1. Ag2CO3 (P21/m): LDA calculated smallest direct gap 1.238 eV
2. α-B2O3 (P3121), +3% uniaxial strain along [0001]: LDA electron effective mass m* 1.58 m0
3. anatase-type SnO2 (I41/amd): GGA-PBEsol min. optical phonon freq. at Γ (imag. as negative) 145.9 1/cm, average electronic part of the relative permittivity 4.189, mean long-wavelength refractive index 2.047; vs experiment: SnO2 (P42/mnm): electronic permittivity = 4.1 (approximate value), refractive index = 2 (at 589 nm)
4. Ti-Zn-Bi compound Ti6ZnBi2 (P-62m): GGA-PBEsol D(E) averaged from about 0.2 eV below to about 0.2 eV above E_F 0.707 states/eV per atom
5. MnPd8 (I4/mmm), spins alternating (110) planes: GGA-PBEsol (remark: doubtful) energy difference ΔE with respect to the ferromagnetically initialised state -9.71 meV per Mn atom
6. Rb2PbCl4 (rubidium lead chloride) (C2/m): r²SCAN cell volume per atom 32.4 Å³ per atom
7. CuAg (P21/m): optB88-vdW D(E) averaged from about 0.2 eV below to about 0.2 eV above E_F 0.292 states/eV per atom, average v_F 10.32 10⁵ m/s
8. Nb4MoSi3C8 (P3m1), +1.6% biaxial strain in the (0001) plane, other dimensions held: r²SCAN (remark: doubtful: the average over energy may be far from the value at the Fermi level itself, and can even change the other way) D(E) averaged from about 0.4 eV below to about 0.4 eV above E_F 0.444 states/eV per atom